Computed values

Task: estimate the HSE06 result for SrMg2As2 in P-3m1, #164.
Answer: mean atomic volume 25.1 A^3/atom

Task: estimate the r²SCAN result for In2Sn in I4/mmm, #139.
Answer: ΔHf 0.08 eV/atom

Task: estimate the GW (G₀W₀@r2SCAN) result for SrCd3O4 in Cmmm, #65.
Answer: computed electronic band gap 1.38 eV

Task: estimate the phonons alone in r2SCAN, at 300 K result for anti-CdI2-type Ti2O.
Answer: electron λ_mfp (300 K, r2SCAN) 8.4 nm

Q: What does r²SCAN give for CsSnIBr2 in Pmc21, #26?
A: The mean atomic volume is 42.4 A^3/atom.

Q: What does r2SCAN+rVV10 give for W(BO3)2 in P-3, #147?
A: The mean atomic volume is 11.1 A^3/atom.

Q: What does r2SCAN+rVV10 give for Tl3(SeO3)F in R3m?
A: The ΔHf is -1.16 eV/atom.

Q: What does PBEsol, for the best-conducting or the mean polarisation give for ScTa2AlC2 in P63/mmc, #194 (wavelength: 633, thickness: 10) (remark: above a zero of ε1 at 1.00 eV that is too damped to count)?
A: The lowest plasmon energy (best-conducting or mean polarization) is 20.18 eV.

Task: estimate the r2SCAN+rVV10 result for Ag2PtBr6 in R-3, #148.
Answer: density 6.31 g/cm^3, decomposition energy (negative if stable) -41 meV/atom and cohesive energy per atom 2.78 eV/atom

Task: estimate the optB88-vdW result for Ta2ReSe6 in Cm, #8.
Answer: density 8.65 g/cm^3 and DOS at the Fermi level 0.51 per eV per atom

Task: estimate the r²SCAN result for Na3Ti2ReO9 in P21/c, #14 (spin-unpolarized).
Answer: computed electronic band gap 1.78 eV

Task: estimate the HSE06 result for Bi6O4S5 in I4/mmm.
Answer: computed min. direct gap 1.26 eV